Computed values

Compound, Symmetry, Case, Functional, Result
CaAg2Ge2, I4/mmm, "+4.5% biaxial strain in the (001) plane, other dimensions held", r²SCAN, mean nearest-neighbour (NN) spacing 2.750 Å; minimum distance from Ca to its nearest neighbors 3.419 Å; longest Ca bond length in the first coordination shell 3.543 Å
Y₅Ti₃N₈, #166, "+1.6% uniaxial strain along [1-100], other dimensions held", r²SCAN, mean nearest-neighbour (NN) spacing 2.272 Å; minimum distance from Y to its nearest neighbors 2.327 Å; longest Y bond length in the first coordination shell 2.443 Å
VN, I4/mmm, on the lattice of MnN, r²SCAN, mean nearest-neighbour (NN) spacing 2.075 Å; mean distance d_avg of the 6 nearest atoms from the V site 2.097 Å
NiPtCo₆, #129, on the lattice of NiPtCu6, r²SCAN, mean nearest-neighbour (NN) spacing 2.521 Å; mean distance d_avg of the 12 nearest atoms from the Co site 2.561 Å
Ba2LaSbO6, Fm-3m, on the lattice of Ba2DySbO6, PBEsol, mean nearest-neighbour (NN) spacing 2.190 Å; mean distance d_avg of the 6 nearest atoms from the La site 2.252 Å
SrMg₂Pd, #63, on the lattice of SrMg2Cu, r²SCAN, mean nearest-neighbour (NN) spacing 2.864 Å; mean distance d_avg of the 9 nearest atoms from the Pd site 2.937 Å
RuIr₈, #139, "+3% uniaxial strain along [100], other dimensions held", r²SCAN, mean nearest-neighbour (NN) spacing 2.708 Å; minimum distance from Ru to its nearest neighbors 2.712 Å; longest Ru bond length in the first coordination shell 2.781 Å
Cd₂AuGaSe₄, #121, on the lattice of Mg2AuGaSe4, r²SCAN, mean nearest-neighbour (NN) spacing 2.467 Å; mean distance d_avg of the 4 nearest atoms from the Cd site 2.604 Å
RuNiPtGa, #216, on the lattice of RuNiPtAl, PBEsol, mean nearest-neighbour (NN) spacing 2.587 Å; mean distance d_avg of the 8 nearest atoms from the Ga site 2.587 Å
cinnabar cadmium telluride, -, +2.4% shear strain between [11-20] and [0001], PBEsol, mean nearest-neighbour (NN) spacing 2.818 Å; minimum distance from Cd to its nearest neighbors 2.815 Å; longest Cd bond length in the first coordination shell 2.840 Å
KSrCO₃F, #187, "-3% biaxial strain in the (0001) plane, other dimensions held", PBEsol, mean nearest-neighbour (NN) spacing 1.819 Å; minimum distance from F to its nearest neighbors 2.347 Å; longest F bond length in the first coordination shell 2.347 Å
PdF₃ (palladium trifluoride), #167, "+3.6% biaxial strain in the (10-10) plane, other dimensions held", r²SCAN, mean nearest-neighbour (NN) spacing 2.018 Å; minimum distance from Pd to its nearest neighbors 2.013 Å; longest Pd bond length in the first coordination shell 2.026 Å
C₁₂H₁₀Cl₂HgN₂O₄, #2, "-4.5% biaxial strain in the (001) plane, other dimensions held", HSE06+D3, mean nearest-neighbour (NN) spacing 1.258 Å; minimum distance from Hg to its nearest neighbors 2.435 Å; longest Hg bond length in the first coordination shell 2.832 Å
PbCu2O3, Cmmm, on the lattice of CaCu2O3, r²SCAN, mean nearest-neighbour (NN) spacing 1.962 Å; mean distance d_avg of the 8 nearest atoms from the Pb site 2.531 Å
CaAuAg₃, #107, on the lattice of CaAuCd3, r²SCAN, mean nearest-neighbour (NN) spacing 2.892 Å; average distance from the Ag site to its first coordination shell 2.919 Å
Cd₂SeTe, -, 2D sheet, PBEsol, mean nearest-neighbour (NN) spacing 2.793 Å; z_max − z_min of the atomic positions 3.486 Å; unit-cell parameter a 3.970 Å; average distance from the Cd site to its first coordination shell 2.815 Å